DFT results

fcc Cu(110)/orthorhombic PbO(100) interface by r2SCAN+rVV10 (remark: this method failed a lab check: work of separation) → interface separation energy 0.81 J m⁻²
monolayer ZrSe2 on As(0001) by r2SCAN+rVV10 → energy per unit area to separate the interface into unrelaxed slabs 0.391 J m⁻², vertical separation d$_z$ at the interface 2.742 Å, WF of the contact 4.543 eV, E$_{vac}$(with sheet) − E$_{vac}$(without sheet) 0.591 eV
cubic TiN(100)/rhombohedral Sb(0001) interface by r2SCAN+rVV10 → interface separation energy 0.64 J m⁻², shortest interfacial contact distance 3.03 Å, CPD -1.42 eV
AgMg(110)/tetragonal zirconia-structured ZrO$_2$(101) stack by r2SCAN+rVV10 (remark: this method failed a lab check: a work of adhesion's change between two substrates) → work of interfacial separation per unit area 0.95 J m⁻², effective work of adhesion min(W$_{sep}$, 2γ_metal) 0.95 J m⁻², θ$_c$ 97 deg
Pm-3m LuPd(110) on Fddd Sc2Te3(001) by r2SCAN+rVV10 → shortest interfacial contact distance 2.90 Å, interface dipole -0.99 eV
ZnO(0001) covered by HfNi$_2$Si$_2$ by r2SCAN with HSE06 band edges (remark: this method failed its lab check) → Φ$_{Bn}$ -1.58 eV, Φ$_{Bp}$ 4.08 eV
Rh(111)/AlF$_3$(11$\bar{2}$0) stack by r2SCAN+rVV10 (remark: this method failed a lab check: a work of adhesion's change between two substrates) → work of interfacial separation per unit area 0.35 J m⁻², effective work of adhesion min(W$_{sep}$, 2γ_metal) 0.35 J m⁻², θ$_c$ 150 deg
AgSbO$_3$/LaGaO$_3$, pseudomorphic on LaGaO$_3$(001) by a dielectric-dependent hybrid + spin-orbit coupling → valence band offset of AgSbO$_3$ with respect to LaGaO$_3$ 0.796 eV, computed band gap of AgSbO$_3$ 1.029 eV, computed band gap of LaGaO$_3$ 5.822 eV